tetragonal Cu₃SbTe₄ (I4̄2m, no. 121), neutral missing copper atom (v_Cu) (site 1 of 2), 40-atom simulation cell; r2SCAN meta-GGA; density of states within about 0.4 eV of the Fermi energy 0.363 states/eV per atom
RhCo2Ni3Al6 (P4mm); DFT (PBEsol); density of states within about 0.4 eV of the Fermi energy 0.466 states/eV per atom; spin polarization ratio near the Fermi energy 2.39 %; maximum atom-resolved spin moment 0.143 Bohr magnetons
GaAlBAs3 (Imm2), (100) surface, 9.4 Å film; vdW-DF3-opt2; calculated band gap 0.0 eV
tetragonal Ag₅Sc (P4/mmm, no. 123), gold replacing silver (Au_Ag) (next to 10 Ag), 1 out of 20; DFT (PBEsol); density of states within about 0.4 eV of the Fermi energy 0.444 states/eV per atom
monoclinic Al₇As₂InP₆ (Cm, no. 8); r2SCANh; calculated largest eigenvalue gap in the neighborhood of the Fermi level 2.224 eV; calculated energy gap between occupied and unoccupied states 2.224 eV
orthorhombic IrSiY₂(010) surface (Amm2, no. 38), 4.1 Å thick film; r2SCAN+D3(BJ)-ATM+SOC (remark: doubtful: it includes the strain energy of another functional's geometry); surface formation energy 1.5 J m⁻²
LaGaSe2 (Cmcm), (110) surface, 8.2 Å film; HSE06 hybrid DFT (remark: doubtful); calculated band gap 0.2 eV
tetragonal CuHf₄Zn₃ (P4/mmm, no. 123), neutral antisite copper on the hafnium sublattice (Cu_Hf) (14-fold site), supercell size: 32 atoms, reference: pure elements; HSE06 hybrid DFT (remark: doubtful: it includes the strain energy of another functional's geometry); defect formation energy 0.5 eV